C₃H₃BrO₂ (Cmc2₁, No. 36), pressurized to 3 GPa by r2SCAN+rVV10 -> strong optical absorption onset E_onset at 10 μm⁻¹ 3.123 eV, optical reflectance for 589 nm light 12.59 %, n(589 nm) 2.100, extinction coefficient at 589 nm 0.000, n(193 nm) 1.842, extinction coefficient at 193 nm 0.833
Mn2 Se3 (R3̄, No. 148) by r2SCAN meta-GGA -> N(E) within ~0.2 eV of E_F 0.567 states/eV per atom, largest local spin magnetic moment μ_spin 3.302 μ_B
Bi2 La1 (P4/nmm, No. 129) by r2SCAN meta-GGA (remark: doubtful: it includes the strain energy of another functional's geometry) -> E − E(Cmcm) 77.39 meV atom⁻¹
Mo1 Ni3 (Pmmn, No. 59), (010) plane strained biaxially by +1.2% by PET-OMat-S (machine-learned potential) -> E_strained − E_unstrained 4.203 meV atom⁻¹, average in-plane stress (σ_xx + σ_yy)/2 (tensile > 0) 4.696 GPa
Hg2 Mn3 Se4 Te1 (Imm2, No. 44) by MACE-MPA-0 (machine-learned potential) -> lowest optical phonon frequency at Γ (imaginary shown as negative) 20.08 cm-1
Br1 C1 N1 (Pmmn, No. 59), in the CIN lattice by HSE06+D3 -> calculated smallest direct gap 6.581 eV
Cd3 Pb2 S6 Sn1 (P3m1, No. 156) by M11 -> calculated E_gap 4.43 eV
Bi3 S1 Sb1 Te5 (R3m, No. 160) by PET-OMat-S+D3(BJ) (machine-learned potential) (remark: without LO-TO splitting) -> highest optical phonon frequency at Γ 205 cm-1
Bi1 Na1 Sn1 (P6₃mc, No. 186) by PET-MAD-S 1.6 (machine-learned potential) -> lowest optical phonon frequency at Γ (imaginary shown as negative) 28.29 cm-1
Au3 Nb1 Se1 Te3 (R3m, No. 160) by r2SCAN meta-GGA -> Θ_D (elastic) 159.0 K
HfGeO4 (P-4m2) by SevenNet-l3i5 (machine-learned potential) -> lowest optical phonon frequency at Γ (imaginary shown as negative) -79.61 cm-1
CoPt3Ni4 (Imm2), +2% biaxial strain in the (100) plane by LDA (VWN) -> magnetization M 0.69 μ_B/atom